DFT results

| formula | system | method | remark | ratio of mid-film to bulk polar displacement along the bulk polar direction [%] | size of the in-plane polar shift between the cation and anion sublattices in the middle of the film [Å] | magnitude of the relative cation–anion displacement along the surface normal in the middle of the slab [Å] |
|---|---|---|---|---|---|---|
| a free-standing (100) film of 6 cation layers cut from polar orthorhombic (Pca21) HfO2 | polar axis c, with 2 HF taken up on each face per 25 Å² cell | r2SCAN+rVV10 | not checked against measurements | 100 | 0.286 | 0.000 |